First-principles data

- reaction Ru(EtCp)2(g) + 1/3 Si3H8(g) → RuSi(s) + 2 cyclo[C(CHCH3)CHCHCHCH](g) + 7/3 H2(g): CCSD(T) with measured sublimation enthalpies and rev-vdW-DF2's formation energy of the solid enthalpy change of the reaction at 298 K 1.21 eV
- reaction Ir(cod)Cp(g) + 13 (CH3)2NNH2(g) → Ir(s) + 13 CH3NCH2(g) + 13 HCN(g) + 43/2 H2(g), cod: 1,5-cyclooctadiene: ωB97M-V with measured sublimation enthalpies (remark: this method missed its lab check) enthalpy change of the reaction at 298 K 17.85 eV